Within a mean-field microkinetic model on r2SCAN+rVV10//rev-vdW-DF2 (worse than guessing on published processes), thermal-mode ALD W on W(110) (precursor: WO<sub>2</sub>Cl<sub>2</sub>, co-reactant: H<sub>2</sub>O) (doses: 10 Pa for 2 s then 100 Pa for 10 s, with 5 s purges) (remark: this model missed its lab check; saturation is unsure, as dense layers rebuild the surface; no growth of W, with solid W17O47 favoured; that may be false, as this functional puts deposition too far uphill) is found to have a net W GPC at 100 °C of 0.00 atoms/nm², a net W GPC at 200 °C of 0.00 atoms/nm², a net W GPC at 300 °C of 0.00 atoms/nm² and a net W GPC at 400 °C of 0.00 atoms/nm².